Simulation summary

tetragonal Y2NBi(100) surface (P4/nmm), 4.5 Å slab by HSE06 → IP 3.83 eV
tetragonal CuC4N6 (P42/mnm) by r²SCAN → net spin moment 0.09 Bohr magnetons per atom
orthorhombic Sr2AuGe3 (Fmmm), germanium-site gallium (site 2 of 2), site fraction 1/12 by r2SCAN+SOC (remark: doubtful: it includes the strain energy of another functional's geometry) → energy of substitution -0.06 eV
rhombohedral Ti4Co3 (R-3), neutral titanium vacancy (next to 7 Co and 7 Ti), supercell of 28 atoms, under titanium-rich conditions by PET-OMat-S (machine-learned potential) → formation energy 0.20 eV
Sn5Ge3Si4 (P3m1), As substituting for Ge (next to 3 Ge and 1 Sn), 1 in 9 by r2SCAN+D3(BJ) (remark: doubtful) → energy of substitution 0.28 eV
Ti2NbCo (P4/mmm) by r²SCAN → density of states within about 0.2 eV of the Fermi energy 1.057 states/eV per atom, mean carrier speed at the Fermi energy 2.778 10⁵ m/s
hexagonal NbW3CN3 (P-6m2), tungsten-site tantalum, site fraction 1/9 by r²SCAN → a 5.817 Å, unit cell dimension c 2.847 Å, average distance from the dopant site to its 6 nearest neighbors 2.205 Å, relative change in mean atomic volume 0.539 %
ScPd5Ag2, (100) film, thickness ≈ 8 Å, indexed as {110} in the underlying tetragonal cell, Zn substituted for the outermost Ag by HSE12 → calculated band gap 0.00 eV
tetragonal MgLa12In3 (P4/mmm) by PET-OMat-S (machine-learned potential) → bulk modulus B 34 GPa
rhombohedral SrIrNiZn(11-20) surface (R3m), 6.3 Å slab by HSE06 → WF 3.53 eV
ScAuAg (I4mm), (110) surface, 9.9 Å film by HSE06 (remark: doubtful: it includes the strain energy of another functional's geometry) → surface energy σ 1.23 J m-2
tetragonal Y8InSe4(101) surface (I4/m), 3.8 Å slab by HISS → density of states within about 0.2 eV of the Fermi energy 0.666 states/eV per atom